First-principles data

IrAlF6 (R-3); DFT-r2SCAN; heat of formation -2.7 eV atom⁻¹
Ca3MgTi4O12 (Pm); DFT-HSE06; heat of formation -3.2 eV atom⁻¹
RhSnTe (P2_1/c); DFT-HSE06 (remark: doubtful: it includes the strain energy of another functional's geometry); heat of formation -0.7 eV atom⁻¹
ordered PbTe0.5Se0.5 (Pmmm); DFT-r2SCAN; heat of formation -0.6 eV atom⁻¹
TaSnPt2Se8 (Pm); HSE06+D3(BJ) (remark: doubtful: it includes the strain energy of another functional's geometry); heat of formation -0.5 eV atom⁻¹
Ca2PtRhSi2 (P2_1/m); TM (remark: doubtful: it includes the strain energy of another functional's geometry); heat of formation -0.8 eV atom⁻¹
La6NO5 (C2/m); DFT-HSE06 (remark: doubtful: it includes the strain energy of another functional's geometry); heat of formation -2.7 eV atom⁻¹
Ru2IrSi3 (P4/mmm); DFT-HSE06 (remark: doubtful: it includes the strain energy of another functional's geometry); heat of formation -0.7 eV atom⁻¹
MgMnRhPt (F-43m); DFT-r2SCAN (remark: doubtful: it includes the strain energy of another functional's geometry); heat of formation -0.7 eV atom⁻¹
LaYAgAl (F-43m); DFT (LDA) (remark: doubtful: it includes the strain energy of another functional's geometry); heat of formation -0.3 eV atom⁻¹
Sc2CoSi2 (C2/m); DFT-HSE06 (remark: doubtful: it includes the strain energy of another functional's geometry); heat of formation -0.8 eV atom⁻¹
Fr3CsH4O4 (P1); DFT-PBEsol; heat of formation -1.3 eV atom⁻¹
YIr3AlB (P6_3/mmc); DFT (LDA) (remark: doubtful: it includes the strain energy of another functional's geometry); heat of formation -0.5 eV atom⁻¹
YSc5C2 (C2/m); DFT-PBEsol (remark: doubtful: it relaxed to a cell whose proportions differ from the given one's by over 8%); heat of formation -0.3 eV atom⁻¹
Pt2FeNi2Si2 (C2/m); r2SCAN+rVV10 (remark: doubtful: it includes the strain energy of another functional's geometry); heat of formation -0.4 eV atom⁻¹
Zr5Ti3N8 (P4/mmm); SOGGA (remark: doubtful: it includes the strain energy of another functional's geometry); heat of formation -1.9 eV atom⁻¹
Zr4CoPt (I422); DFT-HSE06 (remark: doubtful: it includes the strain energy of another functional's geometry); heat of formation -0.4 eV atom⁻¹
ilmenite-type MgGeO3 (R-3); SCAN; heat of formation -2.4 eV atom⁻¹; vs observed: MgGeO3 (phase not stated): formation enthalpy = -1208.3 kJ/mol, or -2.5046 eV/atom (298 K)
Cr2Pd2Ag3Au (Fmmm); DFT (LDA) (remark: doubtful: it includes the strain energy of another functional's geometry); heat of formation 0.2 eV atom⁻¹
Sc2PBi (R-3m); DFT-PBEsol; heat of formation -1.1 eV atom⁻¹
Ca4GeTe2S3 (C2); PET-OMAD-S (machine-learned potential); heat of formation -1.6 eV atom⁻¹
ordered Cs2PdTe1.5Se0.5 (Pm); DFT-PBEsol; heat of formation -0.8 eV atom⁻¹
Y2CoAl4Ge2 (I4/mmm); DFT-HSE06 (remark: doubtful: it includes the strain energy of another functional's geometry); heat of formation -0.7 eV atom⁻¹
NiV2O6 (Amm2); DFT-PBEsol; heat of formation -1.9 eV atom⁻¹
Zr8CN2 (C2/m); DFT-PBEsol; heat of formation -0.9 eV atom⁻¹
Cs2AgAuCl5F (Fmm2); DFT-PBEsol; heat of formation -1.2 eV atom⁻¹
TiTa2Nb3Ge3 (R3); DFT-r2SCAN; heat of formation 0.0 eV atom⁻¹
CsVCl6 (F-43m); DFT-HSE06; heat of formation -1.4 eV atom⁻¹
Mo4Cr9 (R-3m); DFT-r2SCAN; heat of formation 0.3 eV atom⁻¹
TiW2NbO8 (Cmmm); DFT-r2SCAN; heat of formation -2.5 eV atom⁻¹
AgInS2O8 (C2/m); MS2 (remark: doubtful: it includes the strain energy of another functional's geometry); heat of formation -1.2 eV atom⁻¹
Mo3IrPt2 (P2/m); DFT (LDA) (remark: doubtful: it includes the strain energy of another functional's geometry); heat of formation -0.4 eV atom⁻¹